{"formula": "amorphous HfO2 bearing 6.7 OH groups per square nanometer", "case": "surface O atom (bonded to 3 Hf; 3.9 Å below the adsorbate-free surface's top heavy atom) beside intact adsorbed TaCl5, areal coverage of 0.84 per square nanometer", "xc": "r2SCAN+rVV10", "remark": "one small patch, and a learned potential made the glass; a bond of the surface opens", "shortest bond length O-Hf [Å]": 2.00, "longest bond length O-Hf [Å]": 2.17}